{"compound": "4H-SiC", "space_group": "P63mc", "system": "substitutional Br on the C site, substitutional site 2b, coordination number 4 with Si ligands, mean bond length at the site 1.88 Å", "method": "DD-RSH-CAM", "remark": "this charge state isn't settled", "nearest-neighbour distance dNN of Br (neighbour: Si), charge +3 [Å]": 2.33, "Br off-site displacement, q = +3 [Å]": 0.01, "nearest-neighbour distance dNN of Br (neighbour: Si), charge +2 [Å]": 2.32, "Br off-site displacement, q = +2 [Å]": 0.05, "nearest-neighbour distance dNN of Br (neighbour: Si), charge 0 [Å]": 2.33, "Br off-site displacement, q = 0 [Å]": 0.04}
{"compound": "low quartz (SiO2)", "system": "substitutional Br on the O site", "method": "HSE06", "nearest-neighbour distance dNN of Br (neighbour: Si), charge +1 [Å]": 2.26, "Br off-site displacement, q = +1 [Å]": 0.67, "nearest-neighbour distance dNN of Br (neighbour: Si), charge -1 [Å]": 2.12, "Br off-site displacement, q = -1 [Å]": 0.55}